AgCs2CuNa4O4 (Cmmm) by MACE-MPA-0+D3(BJ) (machine-learned potential) => mean atomic volume 18 Å^3/atom
Cs3Rb2AuBiSb (R3m) by BEEF-vdW => mean atomic volume 48 Å^3/atom
BiNbZr2 (P4/mmm) by GGA-PBEsol => mean atomic volume 21 Å^3/atom
Mg2Ga2S2Se3 (P-3m1) by HSE06+D3 => mean atomic volume 22 Å^3/atom
Pd2Si2Zr (I4/mmm) by GGA-PBEsol => mean atomic volume 16 Å^3/atom
AgGaMgPt (F-43m) by PET-OMAD-S (machine-learned potential) => mean atomic volume 16 Å^3/atom
MnCoPdAu6 (Cm) by HSE => mean atomic volume 17 Å^3/atom
Hf2O8TiV (Imm2) by SevenNet-0 (machine-learned potential) => mean atomic volume 12 Å^3/atom
AuBiIn (P6_3mc) by PET-OMat-S (machine-learned potential) => mean atomic volume 28 Å^3/atom
AsCa2CdSb (Cmc2_1) by LDA => mean atomic volume 26 Å^3/atom
ordered Hf1.5Zr0.5N2O (Amm2) by HSE => mean atomic volume 17 Å^3/atom
Ga2SeSi (I-42d) by PET-OMat-S (machine-learned potential) => mean atomic volume 24 Å^3/atom
VZnHgGa (Pmmm) by HSE => mean atomic volume 16 Å^3/atom
Pd3PtSi4 (Pm) by r²SCAN => mean atomic volume 15 Å^3/atom
AlBTa (Cmcm) by PET-OMat-S (machine-learned potential) => mean atomic volume 13 Å^3/atom
BaBiO6ScSr (R3) by MACE-MPA-0 (machine-learned potential) => mean atomic volume 15 Å^3/atom